Q: What does r2SCAN+rVV10//rev-vdW-DF2 give for the reaction Ru(C6H6)* + O* → Ru* + cyclo[CH(O)CHCHCHCHCH]* on Ru(10-15) (remark: the same calculation in rev-vdW-DF2 missed its lab check; the saddle is only one stage's, and another may be higher; DFT didn't follow the whole path)?
A: The transition-state energy relative to the separately adsorbed reactants is 2.41 eV.